formula, space group, system, theory, result
Ni-Sn compound NiSn2, "Fm-3m, no. 225", -, r²SCAN, lowest zone-center optical phonon frequency (negative if imaginary) 146.1 cm⁻¹
zirconium ruthenium platinum silicide (Zr2Ru3PtSi3), "Amm2, no. 38", -, HSE12, theoretical bandgap energy 0.00 eV
CdCN2, "R-3m, no. 166", shear strain of +3.6% between the [11-20] and [1-100] directions, AK13, theoretical bandgap energy 2.92 eV
Fe-Co-Ni compound Fe8CoNi3, "C2/m, no. 12", -, GGA-PBEsol, D_calc 8.502 g/cm³; mean nearest-neighbour distance 2.427 angstrom; length of lattice vector a 7.967 angstrom; unit-cell edge length b 7.963 angstrom; cell length c 4.648 angstrom; conventional unit cell angle β 115.4 degrees